Computed values

amorphous Si3N4 film surface with NH2 and NH site densities of 4.3 and 4.3 nm⁻², respectively, reaction N-H* + SiPh(OMe)3 → N-SiPh(OMe)2* + MeOH (SiPh(OMe)3 = trimethoxy(phenyl)silane), A = 1.16 nm² per cell / HSE06-D3(BJ)//r²SCAN+rVV10 (remark: not checked against measurements; its edge-sharing tetrahedra may be unusually reactive; one patch of a glass that a learned potential made; the slab has a lower form) / ΔE, separated reactants → adsorbed products: -0.81 eV / overall energy change of reaction from isolated reactants to isolated products: -0.62 eV / E_des of the gaseous product: 0.19 eV
Pt/GaAs(110) (single adatom, bare surface), any adsorbate–surface reaction included / PBEsol (remark: the same calculation in r2SCAN+rVV10 missed its lab check; it reacts with the surface, and a lower structure may well be missing; the program warned about an electronic state) / binding energy relative to the free atom (positive = bound): 5.63 eV
wurtzite GaN with Ca on 12.5% of the cation sites and Ti on 12.5% of the cation sites, stress-free, one quasi-random Ga36Ca6Ti6N48 cell / r2SCAN (remark: the same calculation in HSE06 missed its lab check) / calculated VBM–CBM gap (counting any defect levels): 1.64 eV
CO2* → CO* + O* on Al/Ir-terminated IrAl(110) / r²SCAN+rVV10//rev-vdW-DF2 (remark: the same calculation in rev-vdW-DF2 missed its lab check) / Ea from the adsorbed reactant: 0.28 eV / transition-state energy relative to the gas-phase reactant: -0.40 eV
InGaZnO4 in a low-density amorphous state at 4.75 g/cm³, O atom (bonded to 2 In and 2 Zn; 3.25 Å from the defect) at interstitial H (charge +1; as a hydroxyl; nearest metals Zn at 2.5 Å, In at 2.6 Å, Zn at 2.6 Å, In at 2.8 Å and In at 3.0 Å) / r2SCAN (remark: not checked against measurements; a learned potential made the glass; without the cell's charged background, about 0.2 eV higher per unit of positive charge; with the core hole its sign may differ) / initial-state chemical shift of the O 1s binding energy from its mean in the defect-free film: 0.74 eV / O 1s BE shift (initial state only, same atom, defective minus pristine): 0.21 eV
bare (001) surface of C54-TiSi2, Cl atom (bonded to Ti of the surface; one of 2 alike) of reacted SiH2Cl2 (split into SiH2 (on Si and Ti) and 2 × Cl (on Ti)), 0.64 nm⁻² coverage / r²SCAN+rVV10 (remark: the thin slab distorts; the surface is metastable, as it has a lower form; other products may be lower) / distance from adsorbate Cl to the bonded surface Ti atom: 2.26 Å / height relative to the topmost heavy atom of the surface before adsorption: 2.4 Å
Zr9Ni11 [I4/m], after r2SCAN structural relaxation / PBEsol / ρλ along the a axis at constant λ: 23.2 ×10⁻¹⁶ Ω m² / ρ₀λ product along c (constant mean free path approximation): 26.6 ×10⁻¹⁶ Ω m² / product of bulk resistivity and electron mean free path ρ0λ (constant λ, conductivity averaged over directions): 24.3 ×10⁻¹⁶ Ω m²
rutile GeO2 [P42/mnm], B on Ge's site / r2SCAN (remark: this charge state isn't settled) / nearest-neighbour B–O distance, charge state +3: 1.42 Å / displacement of B from the lattice site in charge state +3: 0.84 Å / nearest-neighbour B–O distance, charge state +2: 1.46 Å / displacement of B from the lattice site in charge state +2: 0.73 Å / nearest-neighbour B–O distance, charge state 0: 1.40 Å / displacement of B from the lattice site in charge state 0: 0.99 Å
one boron atom introduced into the amorphous MoN structure, average over simulation cells, zero-point energy not included / RPBE on rescaled r²SCAN geometries (remark: not checked against measurements; the chain of hops may not join up in DFT; for H in metallic glasses such barriers are mostly above the measured ones; a learned potential made the glass) / activation energy of permeation (per atom, from α-rhombohedral B): 1.91 eV / diffusion energy barrier: 2.50 eV
YAG (Y3Al5O12) [Ia-3d], magnesium interstitial (Mg_i) / DD-RSH-CAM (remark: a lower state may be missing; a less sure level; this method missed its lab check on levels) / FWHM at 300 K of the luminescence from hole capture by a centre of charge +1: 0.66 eV
metal–insulator–metal stack of a-SiO2 between Mo(110) electrodes, with 1.8 more O atoms per nm², interface ID: 1 / r2SCAN (remark: one small model of the interface; the same calculation in HSE06 failed its lab check on electron barriers) / p-type Schottky barrier height (Fermi level to oxide VBM): 3.66 eV
C2H2 on the (321) surface of molybdenum / optB88-vdW//rev-vdW-DF2 (remark: the same calculation in rev-vdW-DF2 missed its lab check on binding energies) / adsorption free energy in the harmonic approximation at 200 °C and 10 Pa: -2.44 eV / adsorption free energy in the harmonic approximation at 300 °C and 10 Pa: -2.18 eV / adsorption free energy in the harmonic approximation at 400 °C and 10 Pa: -1.92 eV
dissociation step *Ru(PF3)5 → *Ru(PF3)4 + *PF3 on I/Ru(0001) with 2.5 I atoms per nm² already on the surface, in-plane cell area 1.59 nm² / optB88-vdW//rev-vdW-DF2 (remark: the same calculation in rev-vdW-DF2 missed its lab check on clean surfaces' barriers; the layer has a lower arrangement that the search missed; the search may have missed a lower arrangement of the layer; the saddle is mainly another motion than the bond's breaking; a reactant or product has no intact minimum; the clean surface's value is doubtful; further bonds break past the saddle) / transition-state energy relative to that on the clean surface, both referenced to the gas phase: -0.13 eV
monoclinic ZrO2(-111), hydroxylated (4.5 bridging OH per nm²), reaction O-H* + MoCp2H2 → O-MoH(C5H5)2* + H2 (MoCp2H2 = bis(cyclopentadienyl)dihydridomolybdenum), A = 1.33 nm² per cell / HSE06-D3(BJ)//r²SCAN+rVV10 (remark: r2SCAN+rVV10 missed its lab check on barriers; includes a rearrangement of the surface) / Ea from the adsorbed state: 2.11 eV
a-In–Ga–Zn–O with cation ratio In:Ga:Zn = 3:1:1, O atom (neighbours In at 2.12 Å (which has 6 O), In at 2.14 Å (6 O), In at 2.18 Å (5 O), In at 2.28 Å (4 O); 3.66 Å from the defect) at an O vacancy (charge 0; the missing O was bonded to 3 In; nearest metals In at 1.7 Å, In at 2.0 Å, In at 2.6 Å, Zn at 3.3 Å and In at 3.6 Å) / HSE06 ΔSCF on r²SCAN geometries (remark: not checked against measurements; a learned potential made the glass) / EB(O 1s) − ⟨EB(O 1s, defect-free film)⟩: -0.42 eV
Mn at the Rh(111)/3C-SiC(111) coincidence interface with Si-terminated SiC, substituting on the most open Rh site, one solute atom per 0.75 nm², matched at 4:3 surface cells, rotated by 30°, SiC strained by 0.7% and 0.7% / r2SCAN (remark: not checked against measurements; an idealized interface, with no sites tried inside the SiC) / solute segregation energy, referenced to a substitutional site in bulk Rh (negative values favour segregation): 0.41 eV
gaseous NbCl5 in the saturated vapor over solid Nb2Cl10, C2/m molecular crystal with 3 formula units in the primitive unit cell / r²SCAN-D4//rev-vdW-DF2 (remark: the same calculation in rev-vdW-DF2 missed its lab check on differences between like compounds; melting and decomposition are ignored) / mole fraction at T(P_vap = 1 Torr): 1
an O vacancy in amorphous In-Ga-Zn oxide (In:Ga:Zn = 1:1:4), 156-atom sample no. 1 / DD-PBE0 + transition-state theory with r²SCAN prefactors (remark: a learned potential made the glass; not checked against measurements) / activation energy for defect diffusion (charge +2, 100–400 °C): 1.72 eV / log10 of the Arrhenius prefactor of the diffusivity in cm²/s for charge +2 between 100 and 400 °C: -1.5
a-In–Ga–Zn–O with cation ratio In:Ga:Zn = 10:1:1, O atom (of a hydroxyl; neighbours In at 2.11 Å (which has 6 O), In at 2.13 Å (6 O); H at 0.973 Å; 0.97 Å from the defect) at interstitial H (charge +1; as a hydroxyl; nearest metals In at 2.6 Å, In at 2.6 Å, Ga at 2.7 Å, In at 3.1 Å and Zn at 3.2 Å) / LAK on r²SCAN geometries (remark: such values missed their lab check; a learned potential made the glass) / ¹⁷O C_Q: -6.99 MHz / asymmetry parameter of the nuclear quadrupole interaction: 0.52
a-Ta2O5 (4.7 OH/nm²), MoO2Cl2 adsorbed on a full inhibitor layer of acetic acid (bound by AcOH + OH* → C2H3O2* + H2O; 3.9 per nm²), less one molecule per cell,, A = 1.27 nm² per cell / HSE06-D3(BJ)//r²SCAN+rVV10 (remark: not checked against measurements; one patch of a glass that a learned potential made; the slab has a lower form) / ΔE_ads for the molecularly adsorbed state (negative = stable): -1.91 eV
wurtzite GaN with Sc on 37.5% of the cation sites, stress-free, one quasi-random Ga30Sc18N48 cell, single domain / LDA (remark: the same calculation in r2SCAN+rVV10 missed its lab check) / piezoelectric tensor component d33: 17.7 pm/V / piezoelectric tensor component d31: -6.9 pm/V / piezoelectric tensor component d15: -3.6 pm/V / d33,f (clamped film, along c): 9.10 pm/V
a-In–Ga–Zn–O with cation ratio In:Ga:Zn = 2:1:2, Ga atom (bonded to 4 O; 3.56 Å from the defect) (the higher in coupling of 2 such) at an O vacancy holding one H (charge +1; as H on metal; the missing O was bonded to 1 In and 2 Ga; nearest metals Ga at 2.1 Å, Ga at 2.4 Å, In at 2.7 Å, Zn at 3.2 Å and Zn at 3.2 Å) / LAK on r²SCAN geometries (remark: such values missed their lab check; a learned potential made the glass; the sign means little, as η is near 1) / ⁷¹Ga QCC (C_Q): 16.8 MHz
[Cd(C2O4)(H2O)4] (solvent: water), octahedral, singlet, ligand bound by 2 carboxyl O; ligand, in any protonation state: oxalate / ωB97M-V/SMD//B3LYP-D4 with no outer waters / HOMO energy: -9.617 eV / lowest virtual orbital energy εL (possibly a diffuse state): 0.412 eV / implicit-solvent free energy of solvation: -345.0 kJ mol⁻¹ / dipole moment μ: 26.51 D
decomposition of adsorbed SiH3Cl to adsorbed SiH2Cl and adsorbed H on silicon-terminated CoSi2(111) with 16.1 preadsorbed silicon atoms per square nanometer, in-plane cell area 1.12 nm² / harmonic transition-state theory on rev-vdW-DF2 (remark: this method missed its lab check on clean surfaces' barriers; DFT didn't follow the whole path) / log10 kf(200 °C) in s⁻¹: 6.3 / log10 kf(300 °C) in s⁻¹: 7.2 / log10 kf(400 °C) in s⁻¹: 7.9 / lg(k_rev/s⁻¹) at 300 °C, site-normalised, unit coverages: 0.8 / log10 of the reactive uptake coefficient per gas-surface collision at T = 300 °C: -5.4
MoH* → Mo* + H* on hexagonal MoSi2(10-11) (Si-terminated) / rev-vdW-DF2 (remark: this method missed its lab check; the barrier may be too low, as DFT didn't follow the whole path) / Ea from the adsorbed reactant: 0.41 eV
ZnS [F-43m], coherent twin boundary on (111), a rotation twin, under 2% tensile biaxial strain in the plane / PBEsol on r²SCAN geometries / electron potential-energy step across the fault, towards the cation face: 0.021 eV
C on B's site beside C on N's site in free-standing monolayer h-BN / rev-vdW-DF2 (remark: the conduction band edge is a weakly bound state; such values missed their lab check) / E_CBM - E(1+/0): 4.79 eV
a-HfO2 (6.7 OH/nm²), reaction [C4H7O2]* + HfCp(NMe2)3 → NMe2* + [C4H7O2]Hf(C5H5)(NMe2)2* (HfCp(NMe2)3 = (cyclopentadienyl)tris(dimethylamido)hafnium) at a full inhibitor layer of butanoic acid (bound by nPrCOOH + OH* → C4H7O2* + H2O; 5.0 per nm²), less one molecule per cell,, 1.19 nm² periodic slab, gas held at 10 Pa / transition-state theory on rev-vdW-DF2//r²SCAN+rVV10 (remark: not checked against measurements; from a constrained structure, not a true saddle; one patch of a glass that a learned potential made; with estimated vibrations) / base-10 logarithm of the unimolecular rate constant from the adsorbed state in s⁻¹ at 250 °C: -31.3
alpha-quartz SiO2, tin atom occupying a silicon lattice site complexed with the fluorine interstitial (Sn_Si–F_i), charge 0, spin 1/2, about C1 symmetry, nucleus: Si with 4 O at 1.60 to 1.62 Å, 3.81 Å from the atom with the most spin / DD-PBE0 on HSE06 geometries (remark: HSE06, which gave the structure, may spread the hole too far) / spin-up minus spin-down electron count in the atom's Voronoi cell: 0.000 electrons
cleavage of the HfCl(OH)2–Cl bond in gas-phase HfCl2(OH)2 / B2GP-PLYP-D3(BJ)//ωB97X-D3(BJ) (remark: not checked against measurements) / bond strength (BDE, 0 K): 5.34 eV
cubic Y2O3 [Ia-3], fluorine atom occupying an oxygen lattice site (FO), charge 0, spin 1/2, about C1 symmetry, nucleus: F with 4 Y at 2.33 to 2.60 Å, part of the defect, 2.6 Å from the atom with the most spin / HSE06 (remark: this charge is never the stable one) / spin-up minus spin-down electron count in the atom's Voronoi cell: 0.009 electrons / local s-channel spin population (PAW-sphere projection): 0.001 electrons / local p-channel spin population (PAW-sphere projection): 0.002 electrons
B4C [Cm], phosphorus interstitial (P_i) / r²SCAN with HSE06 band edges (remark: a lower state may be missing; a charge may not be stable; the host's gap may be too narrow) / E(1-/3-) - E_VBM: 3.56 eV / E_CBM - E(1-/3-): 0.23 eV